Computed values

* NbWTa₂S₆Se₂ (Pm, #6): PET-MAD-S 1.6 (machine-learned potential) (remark: doubtful: it includes the strain energy of another functional's geometry) energy of mixing ΔE_mix (reference states: WTaS₃Se and NbTaS₃Se, both in space group Pm) 6.424 meV/atom
* Sc₃In₂GaN₆ (P3m1, #156): PBEsol (remark: doubtful) static relative permittivity 14.0
* Ru₃Cu (112̄0) surface (P6̄m2, #187), 4.1 Å thick film: PBE theoretical band-gap energy 0.00 eV
* ordered PbS₀.₈Se₀.₂ (100) surface (C2/m, #12), 18.5 Å thick film: HSE06@PBE ionization potential (IP) 5.00 eV